DFT results

amorphous InGaZnO4 of low density (4.75 g/cm³), Ga atom (bonded to 4 O; 3.55 Å from the defect) at an O vacancy holding one H (charge -1; as H on metal; the missing O was bonded to 2 In and 1 Ga; nearest metals Ga at 1.7 Å, In at 2.6 Å, Ga at 3.2 Å, Zn at 3.3 Å and In at 3.5 Å) by DFT-r2SCAN (remark: such values missed their lab check; a learned potential made the glass; it may ionize in a larger cell; metals trap two of the electrons, and in HSE06 such forms are almost never as stable as charge +1) => gallium-71 quadrupolar coupling C_Q -17.2 MHz, EFG asymmetry parameter η 0.09